First-principles data

Task: estimate the OFR2 result for BaNiSi (space group P2$_1$3, No. 198) (remark: doubtful: it includes the strain energy of another functional's geometry).
Answer: energy of formation -0.53 eV/atom